Calculated properties

According to r2SCAN, against HSE06's band edges, interstitial H in chalcopyrite ZnGeSb2 (space group I-42d) has an E_C − E_D of 0.17 eV, a depth of the deepest CTL from the closest band edge of 0.17 eV, an energy of the defect's acceptor level (E_VBM = 0) of 0.34 eV and a formation energy of interstitial H⁺ with the Fermi level at the valence band maximum of 1.57 eV.
According to r2SCAN, against HSE06's band edges, the hydrogen interstitial in ordered Sc₀.₁₂₅Ga₀.₈₇₅N (space group Cm) has an E_C − E_D of 0.42 eV, a depth of the deepest CTL from the closest band edge of 0.42 eV, an energy of the defect's acceptor level (E_VBM = 0) of 2.96 eV and a formation energy of interstitial H⁺ with the Fermi level at the valence band maximum of -0.73 eV.
According to r2SCAN, against HSE06's band edges, the lithium interstitial in Ba₄Ti₃O₁₀ (barium titanium oxide) (space group Fmm2) (remark: with a trapped carrier that spread in a larger cell) has an E_C − E_D of 0.40 eV and a depth of the deepest CTL from the closest band edge of 0.40 eV.
At the r2SCAN+rVV10, against HSE06's band edges level, the aluminum interstitial in SrCaMgP₂ (strontium calcium magnesium phosphide) (space group Cmc2₁) shows an E_C − E_D of 0.48 eV and a depth of the deepest CTL from the closest band edge of 0.53 eV.